1. SiH₄ on α-cristobalite SiO₂ (101) with 4.9 NH₂ per square nanometre, undissociated, 0.61 molecules/nm²: HSE06-D3//r2SCAN+rVV10 (remark: not checked against measurements; the surface is metastable, as it has a lower form) binding energy to the surface (negative if bound) -0.29 eV
2. SiHMe3 adsorbed on Ru(0001), with a full layer of H in fcc hollows, undissociated, 0.99 molecules/nm²: r2SCAN+rVV10 (remark: not checked against measurements) binding energy to the surface (negative if bound) -0.38 eV
3. MeCHO adsorbed on hydroxylated α-Al2O3(0001), with 15.3 bridging OH per nm², undissociated, 0.73 molecules/nm²: r2SCAN+rVV10 (remark: not checked against measurements) binding energy to the surface (negative if bound) -0.56 eV
4. AlMeCl2 adsorbed on fluorinated monoclinic HfO2(-111), with 18.3 F per nm², undissociated, 0.76 molecules/nm²: rev-vdW-DF2//r2SCAN+rVV10 (remark: not checked against measurements; counts from the monomer, though the vapour can be largely dimers; the surface is metastable, as it has a lower form; a bond of the surface opens) binding energy to the surface (negative if bound) -1.33 eV
5. NO adsorbed on Si-terminated ZrSi2(021) (axes c < a < b): RPBE//rev-vdW-DF2 (remark: the same calculation in rev-vdW-DF2 missed its lab check; the surface itself rearranges) ΔE_ads (negative for stable adsorption) -1.94 eV, formation energy relative to NH₃(g), H₂O(g) and H₂(g) 2.15 eV
6. dicobalt hexacarbonyl tert-butylacetylene adsorbed on Si(100)-(2×1), with one Cl on each dimer atom, coverage 0.42 per nm², intact: r2SCAN+rVV10 in VASP (remark: not checked against measurements) binding energy to the surface (negative if bound) -0.66 eV